Computed values

| compound | space group | method | G-modulus [GPa] | E [GPa] |
|---|---|---|---|---|
| TaCoGe | Pnma | r2SCAN | 116 | 299 |
| TbLu₃Fe₄Si₈ | Pmm2 | r2SCAN | 65 | 166 |
| DyPdCu₄ | F4̄3m | r2SCAN | 48 | 129 |
| Nd₆ScMg₂₂ | R3m | r2SCAN | 21 | 54 |